DFT results

According to rev-vdW-DF2, PH3 on the clean (001) surface of tetragonal β-Mo2N-type W2N (adsorbed without dissociation, 0.68/nm²) (remark: the surface is metastable, as it has a lower form; at best metastable, as a reacted form is lower in r2SCAN+rVV10) has a shortest P(adsorbate)-W(surface) bond length of 2.48 angstrom.